Mg3Pt3Al2 [No. 193]
functional: HSE06
near-Fermi-level density of states (DOS, window half-width ≈ 0.4 eV): 0.304 states/eV per atom

Hägg carbide (Fe5C2), (0 0 1) surface, 4.9 Å thick film
functional: r2SCAN
near-Fermi-level density of states (DOS, window half-width ≈ 0.2 eV): 0.486 states/eV per atom
spin polarization around the Fermi energy: -34.19 %
maximum local spin moment: 2.869 μ_B

LaAu2GaSn [No. 129]
functional: r2SCAN
average volume per atom: 23 Å3/atom

Ga2Al2As3Sb [No. 35], point defect Si_As (site 1 of 2), site fraction 1/12
functional: PBEsol
remark: doubtful
substitution energy E_sub: 1.4 eV

LaHI2 [Cmcm]
functional: HSE06+D3
calculated band gap: 4.1 eV

MgPdAu6 [No. 139], (1 0 0) surface, 6.0 Å thick film
functional: PET-OMAD-S (machine-learned potential)
surface energy γ: 1.3 J m⁻²

Ra2CaSeO6 [No. 225]
functional: r2SCAN
remark: doubtful
directional harmonic mean hole mass ⟨1/mh*⟩⁻¹: 2.278 m_e

FePt4Zn [P4/mmm], (101) surface, 10.6 Å film
functional: HSE06
remark: doubtful: it includes the strain energy of another functional's geometry
surface energy γ: 1.8 J m⁻²

CoS2 [Pa-3], neutral S vacancy, 24-atom cell
functional: PBEsol
near-Fermi-level density of states (DOS, window half-width ≈ 0.4 eV): 0.686 states/eV per atom
spin polarization around the Fermi energy: 3.51 %
cell spin magnetic moment: 0.916 μ_B
maximum local spin moment: 0.205 μ_B

Y2ZnAl [Fm-3m], Ag substituting for Zn, 1 in 8
functional: vdW-DF3-opt1
near-Fermi-level density of states (DOS, window half-width ≈ 0.4 eV): 0.693 states/eV per atom

Ni3GeSi, (11-20) film, about 8 Å thick (on the ordered crystal's own axes), with Ti for the outermost Ge
functional: r2SCAN
calculated band gap: 0.0 eV

Pt2Pd4B [No. 70]
functional: HSE06
near-Fermi-level density of states (DOS, window half-width ≈ 0.4 eV): 0.611 states/eV per atom

KCoCl3 [P63/mmc]
functional: HSE06
maximum local spin moment: 2.706 μ_B

K2Cu3Ge5O14 [No. 2]
functional: r2SCAN+rVV10
E_f: -1.6 eV per atom

MgRh2BiO6 [No. 146], neutral point defect Rh_Bi, 40-atom cell, μi = μi(pure element)
functional: r2SCAN
formation energy E_f: 1.0 eV

AuCuSnBi [No. 156]
functional: PET-MAD-S 1.6 (machine-learned potential)
lowest q = 0 optical phonon frequency ν_opt (minus sign if imaginary): 68.93 cm-1

Zr2TiMoC4 [No. 160], neutral point defect Mo_Ti, 32-atom cell, μi = μi(pure element)
functional: PBEsol
formation energy E_f: 1.6 eV

Ca3Ag2Al7 [R-3m]
functional: r2SCAN+rVV10
near-Fermi-level density of states (DOS, window half-width ≈ 0.4 eV): 0.358 states/eV per atom

MgCrF6 [No. 149], (11-20) surface, 9.6 Å thick film
functional: HSE06
maximum local spin moment: 1.798 μ_B

CaIn2Bi [No. 123], neutral point defect In_Bi, 32-atom cell, μi = μi(pure element)
functional: vdW-DF3-opt2
remark: doubtful: it includes the strain energy of another functional's geometry
formation energy E_f: 0.4 eV

Cd2Sn3ZnO6 [No. 8], neutral point defect Zn_i, periodic cell with 24 atoms
functional: r2SCANh
calculated largest Eg near the Fermi energy: 1.586 eV
calculated highest occupied to lowest unoccupied eigenvalue gap: 1.586 eV

Ti2Sn2SSe7 [No. 156], neutral point defect V_Sn (site 1 of 2), periodic cell with 36 atoms
functional: r2SCAN+D3(BJ)
calculated highest occupied to lowest unoccupied eigenvalue gap: 0.000 eV

CsGaSe2 [C2/c], Cl substituting for Se, 1 in 16
functional: r2SCAN
cell spin magnetic moment: 1 μ_B
maximum local spin moment: 0.254 μ_B

La5Pb3Sb [No. 193], point defect Sn_Pb, 16.7% Sn substitution
functional: PBEsol
near-Fermi-level density of states (DOS, window half-width ≈ 0.4 eV): 0.998 states/eV per atom